{"compound": "In3Hf–HfSiO4 interface", "method": "r2SCAN", "remark": "a learned potential made the glass; this method failed a lab check: effective work function on HfO₂", "effective workfunction Φ_eff [eV]": 4.27}
{"compound": "Sb3Pb on amorphous Al2O3", "method": "r2SCAN", "remark": "a learned potential made the glass; this method failed a lab check: effective work function on HfO₂", "effective workfunction Φ_eff [eV]": 4.34}
{"compound": "AuTc–HfSiO4 interface", "method": "r2SCAN", "remark": "a learned potential made the glass; this method failed a lab check: effective work function on HfO₂", "effective workfunction Φ_eff [eV]": 4.86}
{"compound": "HfNi–Al2O3 interface", "method": "r2SCAN", "remark": "a learned potential made the glass; this method failed a lab check: effective work function on HfO₂", "effective workfunction Φ_eff [eV]": 3.81}
{"compound": "TiV on amorphous Al2O3", "method": "r2SCAN", "remark": "a learned potential made the glass; this method failed a lab check: effective work function on HfO₂", "effective workfunction Φ_eff [eV]": 3.68}
{"compound": "AgCd–SiO2 interface", "method": "r2SCAN", "remark": "a learned potential made the glass", "effective workfunction Φ_eff [eV]": 3.86, "vacuum WF of the gate electrode with the dielectric removed [eV]": 3.99, "unrelaxed work of adhesion [J m⁻²]": 0.206}
{"compound": "Pt3Hf on amorphous HfO2", "method": "r2SCAN", "remark": "a learned potential made the glass; this method failed a lab check: effective work function on HfO₂", "effective workfunction Φ_eff [eV]": 4.51}
{"compound": "MoNb–Al2O3 interface", "method": "r2SCAN", "remark": "a learned potential made the glass; this method failed a lab check: effective work function on HfO₂", "effective workfunction Φ_eff [eV]": 3.97}
{"compound": "Ti3Ta–ZrO2 interface", "method": "r2SCAN", "remark": "a learned potential made the glass; this method failed a lab check: effective work function on HfO₂", "effective workfunction Φ_eff [eV]": 3.77}
{"compound": "WZr–SiO2 interface", "method": "r2SCAN", "remark": "a learned potential made the glass", "effective workfunction Φ_eff [eV]": 3.72, "vacuum WF of the gate electrode with the dielectric removed [eV]": 3.31, "unrelaxed work of adhesion [J m⁻²]": 2.86}
{"compound": "Cd3Au on amorphous Al2O3", "method": "r2SCAN", "remark": "a learned potential made the glass; this method failed a lab check: effective work function on HfO₂", "effective workfunction Φ_eff [eV]": 3.87}
{"compound": "WSi3 on amorphous HfSiO4", "method": "r2SCAN", "remark": "a learned potential made the glass; this method failed a lab check: effective work function on HfO₂", "effective workfunction Φ_eff [eV]": 4.38}
{"compound": "La3Co–ZrO2 interface", "method": "r2SCAN", "remark": "a learned potential made the glass; this method failed a lab check: effective work function on HfO₂", "effective workfunction Φ_eff [eV]": 3.52}
{"compound": "RuTi–HfO2 interface", "method": "r2SCAN", "remark": "a learned potential made the glass; this method failed a lab check: effective work function on HfO₂", "effective workfunction Φ_eff [eV]": 3.85}
{"compound": "Ir3Ni–SiO2 interface", "method": "r2SCAN", "remark": "a learned potential made the glass", "effective workfunction Φ_eff [eV]": 4.65, "vacuum WF of the gate electrode with the dielectric removed [eV]": 4.98, "unrelaxed work of adhesion [J m⁻²]": 0.487}
{"compound": "Ti3Cu–ZrO2 interface", "method": "r2SCAN", "remark": "a learned potential made the glass; this method failed a lab check: effective work function on HfO₂", "effective workfunction Φ_eff [eV]": 3.81}
{"compound": "Ti3Ga on amorphous ZrO2", "method": "r2SCAN", "remark": "a learned potential made the glass; this method failed a lab check: effective work function on HfO₂", "effective workfunction Φ_eff [eV]": 3.77}
{"compound": "Hf–HfSiO4 interface", "method": "r2SCAN", "remark": "a learned potential made the glass; this method failed a lab check: effective work function on HfO₂", "effective workfunction Φ_eff [eV]": 3.84}
{"compound": "IrPt–SiO2 interface", "method": "r2SCAN", "remark": "a learned potential made the glass", "effective workfunction Φ_eff [eV]": 5.03, "vacuum WF of the gate electrode with the dielectric removed [eV]": 5.37, "unrelaxed work of adhesion [J m⁻²]": 0.358}
{"compound": "Tl3Co–ZrO2 interface", "method": "r2SCAN", "remark": "a learned potential made the glass; this method failed a lab check: effective work function on HfO₂", "effective workfunction Φ_eff [eV]": 4.04}
{"compound": "Ir3Sc–Al2O3 interface", "method": "r2SCAN", "remark": "a learned potential made the glass; this method failed a lab check: effective work function on HfO₂", "effective workfunction Φ_eff [eV]": 4.21}
{"compound": "Co3Au–Al2O3 interface", "method": "r2SCAN", "remark": "a learned potential made the glass; this method failed a lab check: effective work function on HfO₂", "effective workfunction Φ_eff [eV]": 4.64}
{"compound": "AlMo–ZrO2 interface", "method": "r2SCAN", "remark": "a learned potential made the glass; this method failed a lab check: effective work function on HfO₂", "effective workfunction Φ_eff [eV]": 3.77}
{"compound": "Mo3Lu on amorphous ZrO2", "method": "r2SCAN", "remark": "a learned potential made the glass; this method failed a lab check: effective work function on HfO₂", "effective workfunction Φ_eff [eV]": 3.73}
{"compound": "MoOs–Al2O3 interface", "method": "r2SCAN", "remark": "a learned potential made the glass; this method failed a lab check: effective work function on HfO₂", "effective workfunction Φ_eff [eV]": 4.19}
{"compound": "Co3Fe–ZrO2 interface", "method": "r2SCAN", "remark": "a learned potential made the glass; this method failed a lab check: effective work function on HfO₂", "effective workfunction Φ_eff [eV]": 4.29}
{"compound": "BiSc–SiO2 interface", "method": "r2SCAN", "remark": "a learned potential made the glass", "effective workfunction Φ_eff [eV]": 3.56, "vacuum WF of the gate electrode with the dielectric removed [eV]": 3.51, "unrelaxed work of adhesion [J m⁻²]": 0.781}
{"compound": "LaTi on amorphous ZrO2", "method": "r2SCAN", "remark": "a learned potential made the glass; this method failed a lab check: effective work function on HfO₂", "effective workfunction Φ_eff [eV]": 3.59}
{"compound": "Pb3W–HfSiO4 interface", "method": "r2SCAN", "remark": "a learned potential made the glass; this method failed a lab check: effective work function on HfO₂", "effective workfunction Φ_eff [eV]": 4.21}
{"compound": "W–HfO2 interface", "method": "r2SCAN", "remark": "a learned potential made the glass; this method failed a lab check: effective work function on HfO₂", "effective workfunction Φ_eff [eV]": 3.90}
{"compound": "Sc3Zn–HfO2 interface", "method": "r2SCAN", "remark": "a learned potential made the glass; this method failed a lab check: effective work function on HfO₂", "effective workfunction Φ_eff [eV]": 3.31}
{"compound": "Cu3V–ZrO2 interface", "method": "r2SCAN", "remark": "a learned potential made the glass; this method failed a lab check: effective work function on HfO₂", "effective workfunction Φ_eff [eV]": 4.03}